formula, method, remark, hole mass (harmonic mean over directions) [m_e]
boron subarsenide (B6As), DFT-PBE, doubtful, 0.636